| Compound | Symmetry | Functional | Remark | Result |
|---|---|---|---|---|
| Ag₂CdHgAs₂S₆ | No. 1 | r2SCAN | - | Cd–neighbour distance averaged over the 4 closest atoms 2.585 Å |
| MgCdZn₂Si₂O₈ | No. 5 | PBEsol | - | Cd–neighbour distance averaged over the 4 closest atoms 2.135 Å; Mg–neighbour distance averaged over the 4 closest atoms 2.009 Å |
| Mg4CdHgZn2S8 | Cm | PBEsol | - | Cd–neighbour distance averaged over the 4 closest atoms 2.510 Å; Hg–neighbour distance averaged over the 4 closest atoms 2.532 Å |
| Zn₇CdS₄Se₃Te | No. 6 | PBE | - | Cd–neighbour distance averaged over the 4 closest atoms 2.551 Å; Zn–neighbour distance averaged over the 4 closest atoms 2.464 Å |
| Cd₅SSe₂Te₂ | No. 8 | PBE | - | Cd–neighbour distance averaged over the 4 closest atoms 2.736 Å |
| Zn3CdGe2Si2O12 | P1 | r2SCAN | - | Cd–neighbour distance averaged over the 4 closest atoms 2.223 Å |
| Cd₃FeO₄ | No. 69 | PBE | not the ground state | Cd–neighbour distance averaged over the 4 closest atoms 2.272 Å |
| MgCdZn₂O₄ | No. 38 | PBEsol | - | Cd–neighbour distance averaged over the 4 closest atoms 2.165 Å |
| Cd₆SSe₂Te₃ | No. 8 | PBE | - | Cd–neighbour distance averaged over the 4 closest atoms 2.761 Å |
| ZnCd₄HgS₆ | No. 6 | PBEsol | - | Cd–neighbour distance averaged over the 4 closest atoms 2.515 Å; Zn–neighbour distance averaged over the 4 closest atoms 2.363 Å |
| Mg₂CdZn₃O₆ | No. 5 | PBE | - | Cd–neighbour distance averaged over the 4 closest atoms 2.200 Å; Mg–neighbour distance averaged over the 4 closest atoms 1.988 Å |
| MgCd₅O₆ | No. 8 | PBE | - | Cd–neighbour distance averaged over the 4 closest atoms 2.216 Å |
| MgCd₂O₃ | No. 8 | r2SCAN | - | Cd–neighbour distance averaged over the 4 closest atoms 2.195 Å |
| Zn₃Cd₂HgS₆ | No. 1 | r2SCAN | - | Cd–neighbour distance averaged over the 4 closest atoms 2.548 Å |
| Cd₃In₂SiO₈ | No. 8 | PBE | - | Cd–neighbour distance averaged over the 4 closest atoms 2.221 Å |
| Be₂Zn₃CdTe₆ | No. 1 | PBEsol | - | Cd–neighbour distance averaged over the 4 closest atoms 2.771 Å |
| MgCd₂Se₂S | No. 4 | r2SCAN | - | Cd–neighbour distance averaged over the 4 closest atoms 2.620 Å; Mg–neighbour distance averaged over the 4 closest atoms 2.536 Å |
| Cd₅HgS₆ | No. 6 | PBEsol | - | Cd–neighbour distance averaged over the 4 closest atoms 2.526 Å |
| ZnCd3Se2STe | Pm | r2SCAN | - | Cd–neighbour distance averaged over the 4 closest atoms 2.671 Å; Zn–neighbour distance averaged over the 4 closest atoms 2.501 Å |